formula, symmetry, case, functional, result
AgAu₁₁Zn₆Ga₁₂, P31m, -, GAM, DOS near EF (about ±0.4 eV) 0.366 states/eV per atom
Nb₄W₃, R-3m, "(0001) surface, 6.5 Å thick film", TASK, DOS near EF (about ±0.2 eV) 1.377 states/eV per atom
chalcopyrite CuGaS2, I-42d, "C substituting for Ga, 25% C", TASK, net μ_spin per cell 1 Bohr magnetons; maximum atom-resolved spin moment 0.251 Bohr magnetons
Ta3GeN, Cmcm, "neutral Ta vacancy (17-fold site), 30-atom cell", DFT-r2SCAN, max. displacement of host atoms 0.177 Å